NiCu₂Al₄ (I4/mmm, #139), neutral Ni on the Al site (Ni_Al), 28-atom cell; r2SCAN meta-GGA; density of states within about 0.4 eV of the Fermi energy 0.311 states/eV per atom
Ta2Au (Fmmm), Zr substituting for Ta, 8.33% Zr; r2SCAN meta-GGA; density of states within about 0.4 eV of the Fermi energy 0.671 states/eV per atom
TiAlN (I-4m2, #119); HSE06 hybrid DFT; density of states within about 0.4 eV of the Fermi energy 0.379 states/eV per atom
TiMo₂Se₆ (P3m1, #156), Sb-for-Se substitution (Sb_Se) (site 6 of 6), 1 in 24; optB88-vdW; density of states within about 0.4 eV of the Fermi energy 0.351 states/eV per atom
Zr₃NbGa₂C₂ (P3m1, #156), neutral vacant C site (Va_C) (next to 6 Zr), 32-atom cell; HSE06 hybrid DFT; density of states within about 0.4 eV of the Fermi energy 0.311 states/eV per atom
L12 VRh₃, Ce-for-vanadium substitution (Ce_V), 1 in 8; r2SCAN meta-GGA; density of states within about 0.4 eV of the Fermi energy 0.712 states/eV per atom
Pd₉CuIn₂ (P4/mmm, #123), neutral vacant Pd site (Va_Pd) (site 1 of 4), 24-atom cell; HSE06 hybrid DFT; density of states within about 0.4 eV of the Fermi energy 0.493 states/eV per atom
Pd₇SiAl₈ (Fd-3m, #227), far pair; AM05; density of states within about 0.4 eV of the Fermi energy 0.276 states/eV per atom
Sc₄ZrPd₅ (P4/mmm, #123); r2SCAN+SOC; density of states within about 0.4 eV of the Fermi energy 0.733 states/eV per atom
Ba₅Sn₂Bi (Fmmm, #69); DFT (PBEsol); density of states within about 0.4 eV of the Fermi energy 0.571 states/eV per atom
IrNi₂Sb₆ (P-31m, #162), Pt-for-Ni substitution (Pt_Ni), 1 in 6; SCAN; density of states within about 0.4 eV of the Fermi energy 0.328 states/eV per atom
RuNiSi (P3m1), Pt substituting for Ru (next to 5 Ni, 3 Ru and 6 Si), 8.33% Pt; optPBE-vdW; density of states within about 0.4 eV of the Fermi energy 0.598 states/eV per atom
Sc2AgGa (Fm-3m), Pt substituting for Ga, 1 in 8; rMS-RPBEl; density of states within about 0.4 eV of the Fermi energy 0.694 states/eV per atom
BaAgCuAs2 (P4/nmm); PBEsol+D3(BJ); density of states within about 0.4 eV of the Fermi energy 0.394 states/eV per atom
Nb₄GaSb₂ (I4/mcm, #140); HSE06 hybrid DFT; density of states within about 0.4 eV of the Fermi energy 0.311 states/eV per atom
TiWN₂ (P3m1, #156), O-for-N substitution (O_N) (next to 1 Ti and 3 W), 25% O; r2SCAN meta-GGA; density of states within about 0.4 eV of the Fermi energy 0.478 states/eV per atom
Ir₃Co (Pmmm, #47), Ru-for-Co substitution (Ru_Co), 25% Ru; optB86b-vdW; density of states within about 0.4 eV of the Fermi energy 1.099 states/eV per atom; spin polarisation in the vicinity of the Fermi level -2.39 %; net spin magnetic moment per cell 2.205 Bohr magnetons; largest local magnetic moment (spin contribution) 1.068 Bohr magnetons
SrCa₂Pd₂ (P4/mbm, #127); SCAN+rVV10; density of states within about 0.4 eV of the Fermi energy 0.396 states/eV per atom
Ni₂Al₅ (C2/c, #15); HSE03; density of states within about 0.4 eV of the Fermi energy 0.251 states/eV per atom
CaAgZnSi₂ (I-4m2, #119), Cd-for-Ag substitution (Cd_Ag), 1 in 5; DFT-LDA; density of states within about 0.4 eV of the Fermi energy 0.191 states/eV per atom
W₄Ni₉ (R-3m, #166), neutral vacant W site (Va_W) (16-fold site), 52-atom cell; r2SCAN meta-GGA; density of states within about 0.4 eV of the Fermi energy 1.141 states/eV per atom
Cu₂Sn₂As₃Sb (C2, #5); DFT (PBEsol); density of states within about 0.4 eV of the Fermi energy 0.421 states/eV per atom
LaAu₁₀Ag₂ (P-1, #2), Pb-for-Ag substitution (Pb_Ag), 1 in 4; HISS; density of states within about 0.4 eV of the Fermi energy 0.275 states/eV per atom
Zr₄C₂SO (C2/m, #12); DFT-LDA; density of states within about 0.4 eV of the Fermi energy 0.308 states/eV per atom
cubic Laves phase LaFe₂, neutral La on the Fe site (La_Fe), 24-atom cell; r2SCAN meta-GGA; density of states within about 0.4 eV of the Fermi energy 0.917 states/eV per atom; spin polarisation in the vicinity of the Fermi level -37.26 %; net spin magnetic moment per cell 30.58 Bohr magnetons; largest local magnetic moment (spin contribution) 2.660 Bohr magnetons
ordered W₀.₆₂₅Mo₀.₃₇₅ (Pmm2, #25), neutral interstitial O atom (Oᵢ), 32-atom cell; HSEsol; density of states within about 0.4 eV of the Fermi energy 0.397 states/eV per atom
InGa₂AsSb₂ (P3m1, #156); revTPSS; density of states within about 0.4 eV of the Fermi energy 0.083 states/eV per atom
Sr₂ZnHg₂Al (P-6m2, #187); r2SCAN meta-GGA; density of states within about 0.4 eV of the Fermi energy 0.555 states/eV per atom
TiNbAl₂ (P4/mmm, #123); HSE06 hybrid DFT; density of states within about 0.4 eV of the Fermi energy 0.438 states/eV per atom
Co₃Si (P6₃/mmc, #194), Sb-for-Si substitution (Sb_Si), 1 in 6; HSE06 hybrid DFT; density of states within about 0.4 eV of the Fermi energy 0.510 states/eV per atom
Ti3SnC (C2/m); optB88-vdW; density of states within about 0.4 eV of the Fermi energy 0.998 states/eV per atom
modified-fluorite RuO₂, Bi-for-Ru substitution (Bi_Ru), 12.5% Bi; DFT (PBEsol); density of states within about 0.4 eV of the Fermi energy 0.579 states/eV per atom